LAK on r2SCAN geometries gives a Ga atom (bonded to 5 O; 3.83 Å from the defect) at interstitial H (charge +1; as a hydroxyl; nearest metals Ga at 2.2 Å, Ga at 2.4 Å, Zn at 2.5 Å, In at 3.0 Å and In at 3.0 Å) in amorphous phase of In-Ga-Zn-O with 3:2:1 cation stoichiometry (remark: such values missed their lab check; a learned potential made the glass) a ⁷¹Ga quadrupole coupling constant (C_Q) of -10.7 MHz.

r²SCAN gives Rh_In in zinc-blende indium phosphide (in its lowest form at each charge) a lowest eigenvalue of the elastic dipole tensor in charge state +1, with the Fermi level at the VBM (positive for lattice expansion) of -8.8 eV, an intermediate principal value of the elastic dipole tensor (positive = expansive) for charge state +1, Fermi level at the VBM of -8.2 eV and a largest principal value of the elastic dipole tensor in charge state +1 with the Fermi level at the VBM (positive for lattice expansion) of -3.0 eV.

HSE06 on r2SCAN geometries gives an In atom (bonded to 5 O and 1 H; to 5 O without the defect; 1.87 Å from the defect) at interstitial H (charge -1; as H on metal; nearest metals In at 1.8 Å, In at 1.9 Å, Zn at 2.6 Å, In at 3.2 Å and Zn at 3.5 Å) in non-crystalline In-Zn oxide of metal composition In:Zn = 2:1 (remark: such values missed their lab check, which had only other elements; a learned potential made the glass; usually not the lowest form at this charge) a ¹¹⁵In quadrupolar coupling constant C_Q of 124 MHz.

r²SCAN predicts that the (Cl_C + B_Si) complex in 4H-silicon carbide (in its lowest form at each charge) (remark: not checked against measurements) has a lowest eigenvalue of the elastic dipole tensor in charge state +2, with the Fermi level at the VBM (positive for lattice expansion) of -2.9 eV, an intermediate principal value of the elastic dipole tensor (positive = expansive) for charge state +2, Fermi level at the VBM of 6.1 eV and a largest principal value of the elastic dipole tensor in charge state +2 with the Fermi level at the VBM (positive for lattice expansion) of 13.3 eV.

HSE06 on r2SCAN geometries predicts that niobium-doped GeO₂ in the rutile (P42/mnm) structure (Nb on 6.25% of Ge sites, 2.2×10²¹ Nb atoms per cm³) (periodic array of neutral dopants, at the undoped r2SCAN lattice, no spin-orbit coupling) (remark: not checked against measurements) has an average energy of the next-to-lowest minority-spin Nb d band within the conduction band, from the valence band edge of 6.11 eV, a lower band edge of the second-lowest Nb d minority-spin level in the CB above the VB edge of 6.08 eV, an upper limit of the second-lowest minority-spin niobium d level inside the conduction band, above the VBM of 6.14 eV, an electron occupancy of the next-to-lowest minority-spin Nb d level lying in the conduction band of 0.0 % and a fraction on Nb of the second-lowest minority-spin Nb d level in the conduction band of 82 %.

r2SCAN+rVV10//rev-vdW-DF2 predicts that the reaction AlCpCl2* → AlCpCl* + Cl* on Al-terminated NiAl(100) (remark: this method puts whole depositions too far uphill; an adsorbate's ring lies on the surface, and has nearly left its metal) has a reaction energy at infinite separation of the adsorbed species of -0.29 eV.

r²SCAN predicts that one impact of a neutral 50 eV Ar atom on p(2×2) asymmetric-dimer model of clean Si(100) (incident along the normal, on a line that passes 1.31 Å from Si 0.7 Å below the top and 0.90 Å from Si 1.4 Å below the top, slab at 0 K) (remark: not checked against measurements; the slab is thin for this impact; not converged with the k-mesh; one trajectory, not a mean) has a reaction energy for initial slab + free projectile → relaxed slab + outgoing species at rest of 8.06 eV.

HSE predicts that the (Mg_Al + C_Al) complex in α-alumina (charge +3, spin 3/2, about C1 symmetry, nucleus: O with 4 Al at 1.88 to 2.07 Å, 4.59 Å from the atom with the most spin) (remark: the ground state is unsure) has a local p-channel spin population (PAW-sphere projection) of 0.213 electrons.

r2SCAN+rVV10 predicts that the etch step *SnF + HF(g) → *SnF-F + H (on 1 O) (HF splitting its H-F bond; once the site has reacted with 1 HF) on clean rutile SnO₂(110) surface (1.29 nm² cell) (remark: sensitive to the slab's thickness; charges from the smooth valence density) has a transition-state Bader charge q of the reacting tin atom of 2.61 e, a transition-state Bader charge q of the reacting oxygen atom of -1.23 e, a transition-state Bader charge q of the reacting fluorine atom of -0.81 e and a transition-state Bader charge q of the reacting hydrogen atom of 0.74 e.

r²SCAN gives interstitial H in non-crystalline In-W oxide of metal ratio In:W = 5:1 (165-atom sample no. 6) (remark: a learned potential made the glass; not checked against measurements; the RPA puts such levels lower in energy) a level depth E_C − ε(+1/-1) with each charge at its own most stable site (charge -1 limited to the hydride form) of -0.78 eV and a thermodynamic (+1/-1) level measured downwards from the conduction band minimum, with the site optimized separately for each charge state of -0.42 eV.

GGA-PBEsol predicts that the band of the Mo-O stretch of O bonded to Mo (one mode per cell) at the reacting site after the step MoO2Cl* → MoO2* + Cl* (earlier: MoO2Cl2 dissociates at its bond to Cl) on clean anatase TiO₂(101) (1.2 nm² cell) (remark: not checked against measurements; the product may have lower forms) has an out-of-plane IR intensity per cell of 68 km/mol.

rev-vdW-DF2//r2SCAN+rVV10 gives the reaction SiCl4(g) → SiCl3* + Cl* (dissociative adsorption; the two halves go to neighbouring atoms of two dimers in one row) at whichever two nearby dimer atoms give the lowest path (bare Ge and bare Ge) on clean Ge(001)-2×1 (2.56 nm² cell) (remark: not checked against measurements) a precursor-state adsorption energy before reaction (negative = bound) of -0.39 eV, a reaction energy from separated reactants to product of -1.32 eV and an energy of the product at the best site found, relative to the separated reactants of -1.49 eV.

r2SCAN+rVV10 predicts that a self-supporting (101)-cut sheet of tetragonal anatase (I41/amd) TiO₂ made up of 6 layers of cations (2×1 cell, bare, doped with 1 Zr for Ti per 39 Å² cell, dopants in the outermost cation layer) (remark: not checked against measurements) has a mean bond-vector displacement upon doping in cation plane 1 from the face nearest the dopants of 0.11 Å, a mean bond-vector displacement upon doping in cation plane 2 from the face nearest the dopants of 0.05 Å, a mean bond-vector displacement upon doping in cation plane 3 from the face nearest the dopants of 0.02 Å, a mean bond-vector displacement upon doping in cation plane 4 from the face nearest the dopants of 0.01 Å, a mean bond-vector displacement upon doping in cation plane 5 from the face nearest the dopants of 0.01 Å and a mean bond-vector displacement upon doping in cation plane 6 from the face nearest the dopants of 0.00 Å.

DD-PBE0 on HSE06 geometries gives Nb on Hf's site next to interstitial O in monoclinic HfO2 [P21/c] (charge 0, spin 1/2, about C1 symmetry, nucleus: O with 3 Hf at 2.05 to 2.10 Å, 4.4 Å from the atom with the most spin) (remark: this charge is never the stable one) an a_iso(¹⁷O) of -5.08 MHz, an anisotropic ¹⁷O hyperfine coupling constant b (A∥ = a + 2b) of -3.04 MHz and a Voronoi spin population of the atom of 0.017 electrons.

r2SCAN on r2SCAN+rVV10 geometries predicts that one H2O molecule in amorphous GeS2 (at one cell's lowest site, centred 2.37 Å from the nearest atom of the undisturbed glass, closest contact O to Ge 2.00 Å) (remark: not checked against measurements; a learned potential made the glass; bonds of the glass change) has an E_sol (vs. free gas, < 0 if bound) of -0.42 eV.

optB88-vdW//rev-vdW-DF2 gives the dissociation of Si₃H₈* into SiH₃SiH₂SiH₂* and H* on the Si-terminated HfSi(210) surface (lattice parameters b < c < a) (remark: the same calculation in rev-vdW-DF2 missed its lab check) an apparent activation barrier, referenced to the gas-phase reactant of -2.00 eV.

binary-encounter-Bethe (BEB) theory on G0W0 levels//ωB97X-D3(BJ) predicts that gaseous Mo(PH3) (name: (phosphine)molybdenum) (remark: not checked against measurements; a species has a lower, rearranged form) has a total electron-impact ionization cross section Q_ion(50 eV) of 13.2 Å², a total electron-impact ionization cross section Q_ion(70 eV) of 13.0 Å², a total electron-impact ionization cross section Q_ion(100 eV) of 12.0 Å², a total electron-impact ionization cross section Q_ion(200 eV) of 8.97 Å², a total electron-impact ionization cross section Q_ion(500 eV) of 5.05 Å² and a total electron-impact ionization cross section Q_ion(1000 eV) of 3.01 Å².

rev-vdW-DF2 + harmonic transition-state theory gives the outward O diffusion step at the IrAl(110) surface terminated by Al and Ir (the most weakly bound atom of an adsorbed layer of 5.9 O atoms/nm² (3 per cell), with the others left on the surface, from its most stable site up to 2.15 Å deep to that on the surface) (remark: not checked against measurements; metastable, as a structure with another adatom moved lies lower; rough, as the saddle is mainly a motion of other atoms; the saddle leads to a state with another adatom moved) a log₁₀ k (T = 200 °C, k in s⁻¹) of 11.7, a log₁₀ k (T = 300 °C, k in s⁻¹) of 11.9 and a log₁₀ k (T = 400 °C, k in s⁻¹) of 12.1.

r²SCAN predicts that one added water molecule (whole or as two hydroxyls) in amorphous Ga-Zn oxide (Ga:Zn = 1:1) (remark: a learned potential made the glass; not checked against measurements, and a related check on crystals missed) has a std. dev. over void-side sites of the hydroxyl-pair minus whole-molecule energy of 0.28 eV.

PBEsol on r2SCAN geometries predicts that Ca diffusion via vacancies in molybdenum phosphide (MoP) [P-6m2, No. 187] (on Mo's site, paired with a vacancy of Mo) (remark: the same calculation in r2SCAN missed its lab check; a structure wasn't relaxed in its final electronic state) has a Q at fixed vacancy concentration of 3.86 eV.

PBEsol on HSE06 geometries gives interstitial H (charge +1; 1.7 Å into the Si from the interface; nearest its centre are H at 0.0 Å, Si at 1.6 Å and Si at 1.6 Å) in a stack of SiO2 on Si(110) (remark: atoms' shifts narrowly missed their lab check; one small model of the interface) a defect-induced O 1s core-level binding-energy shift without final-state effects, for an individual atom 3.7 Å from the defect centre of 0.54 eV, a defect-induced Si 2p core-level binding-energy shift without final-state effects, for an individual atom 3.8 Å from the defect centre of 0.58 eV and a defect-induced Si 2p core-level binding-energy shift without final-state effects, for an individual atom 4.0 Å from the defect centre of 0.39 eV.

HSE06 on r2SCAN+rVV10 geometries gives a 2-QL Al₂Se₃ film (α-In₂Se₃ prototype) with AbBcA–BaCcB stacking and an octahedral–octahedral interface (sites lettered from the bottom, anions in capitals) (remark: not checked against measurements) a VBM with respect to the top-side vacuum level (at 0.24 of the way from Γ to M) of -5.124 eV, a VBM weight on layer 1 from the bottom of 56 %, a VBM weight on layer 2 from the bottom of 44 %, an E_CBM at M w.r.t. the vacuum above the top surface of -2.798 eV, a layer-resolved CBM weight (layer 1, numbered bottom to top) of 30 % and a layer-resolved CBM weight (layer 2, numbered bottom to top) of 70 %.

HSE06 on r2SCAN geometries gives an In atom (bonded to 4 O; to 5 O without the defect; 2.44 Å from the defect) at an O vacancy holding one H (charge +1; as H on metal; the missing O was bonded to 1 In and 2 Zn; nearest metals Zn at 1.8 Å, Zn at 1.9 Å, In at 2.4 Å, In at 3.4 Å and Zn at 3.5 Å) in non-crystalline In-Zn oxide of metal composition In:Zn = 1:1 (remark: such values missed their lab check, which had only other elements; a learned potential made the glass) a ¹¹⁵In quadrupolar coupling constant C_Q of 301 MHz.

r2SCAN+rVV10 predicts that silicon-doped Hf₀.₂₅Zr₀.₇₅O₂, monoclinic P21/c polymorph, 6.25% cation-site doping (stress-free, one quasi-random Zr23Hf7Si2O64 cell) has a direction-averaged clamped-strain static permittivity of 18.2, a smallest eigenvalue of the static ε_r tensor at zero strain change of 15.6, a median principal value of the static relative permittivity tensor, constant strain of 18.6 and a highest principal static relative permittivity at constant strain of 20.5.

r2SCAN+rVV10 predicts that a Co atom (in C12H9Co2O6; bonded to 5 C, and to 2 Ru of the surface) of reacted dicobalt hexacarbonyl tert-butylacetylene (split into C12H9Co2O6 (on O and Ru) and H (on Ru)) on Ru(0001), with a quarter layer of O in hcp hollows (2×2) (coverage 0.57 per nm²) (remark: other products may be lower) has a shortest Co–C bond of 1.75 Å, a length of the longest cobalt–carbon bond of 2.10 Å, a minimum Co–Ru bond distance to the substrate of 2.58 Å, a longest Co–Ru(surf) bond length of 2.66 Å and a vertical offset Δz from the highest non-H atom of the pre-adsorption surface of 1.1 Å.

harmonic transition-state theory on RPBE//rev-vdW-DF2 predicts that the reaction Ni(PF3)4* → Ni(PF3)3* + PF3* on Si-terminated NiSi2(111) (remark: only an estimate, as no saddle converged) has a log10 of the reactive uptake coefficient per gas-surface collision at T = 300 °C of -21.4.

HSE06 (relaxed in HSE06) predicts that F occupying the oxygen site in amorphous 1:1:4 In-Ga-Zn oxide (at an O site originally bonded to Zn at 1.97 Å, Zn at 1.97 Å, In at 2.08 Å, In at 2.48 Å) (remark: a learned potential made the glass; not checked against measurements; one site in one model) has a Fermi level, counted upwards from the conduction band minimum, at which the ion takes two electrons and parts into a neutral O vacancy and a distant ion (charge +1) of 0.43 eV.

PBEsol on HSE06 geometries gives the (Li_Ga + C_O) complex in β-gallium oxide (charge +1, spin 1/2, on the Ga site with 6 O at a mean 2.00 Å and the O site with 4 Ga at a mean 2.01 Å, about Cs symmetry, nucleus: Ga with 5 O at 1.91 to 2.00 Å, 3.41 Å from the atom with the most spin, mean of 2 alike) (remark: this charge is never the stable one; the isotropic part lacks core polarization) an isotropic hf interaction constant a of ⁶⁹Ga of 30.0 MHz and an axial hyperfine coupling constant b of ⁶⁹Ga (with A∥ = a + 2b) of 1.77 MHz.

r²SCAN predicts that an O atom (bonded to 1 In and 2 Ga; 3.11 Å from the defect) at an O vacancy (charge +2; the missing O was bonded to 3 In and 1 Zn; nearest metals Zn at 2.0 Å, In at 2.2 Å, In at 2.6 Å, Zn at 2.8 Å and In at 3.2 Å) in amorphous phase of In-Ga-Zn-O with 2:1:2 cation stoichiometry (remark: such values missed their lab check; a learned potential made the glass) has a ¹⁷O quadrupolar coupling constant C_Q of 4.69 MHz and a quadrupole asymmetry parameter η of 0.59.

transition-state theory on CCSD(T)//PBE0-D3(BJ) with Lindemann falloff predicts that the gas-phase reaction IrO2 → Ir + O2 (remark: the same calculation in ωB97M-V missed its lab check on main-group rates; the saddle lies below the separated products; a large T1 diagnostic; the program warned about an electronic state; spin-orbit coupling is treated only roughly) has a log10 of the pressure-dependent rate constant in s⁻¹ at 300 °C and 100 Pa of N₂ of -34.0.

r²SCAN gives an O atom (bonded to 1 Ga and 3 Zn; 3.00 Å from the defect) at an O vacancy with one H 3.1 Å away (charge -1; as H on metal; the missing O was bonded to 1 In, 1 Ga and 2 Zn; the metals nearest to the vacant site are In at 1.7 Å, In at 2.1 Å, Zn at 2.2 Å, Ga at 2.7 Å and Zn at 3.2 Å) in amorphous phase of In-Ga-Zn-O with 1:1:2 cation stoichiometry (remark: such values missed their lab check; a learned potential made the glass; metals trap two of the electrons, and in HSE06 such forms are almost never as stable as charge +1; includes a lasting rearrangement of the glass) a ¹⁷O quadrupolar coupling constant C_Q of 1.98 MHz and a quadrupole asymmetry parameter η of 0.57.

LAK on r2SCAN geometries predicts that a Ga atom (bonded to 5 O at 1.82 to 2.31 Å) in non-crystalline In-Ga oxide of metal composition In:Ga = 1:2 (defect-free, quenched sample 3) (remark: such values missed their lab check; a learned potential made the glass) has a ⁷¹Ga quadrupole coupling constant (C_Q) of -29.1 MHz.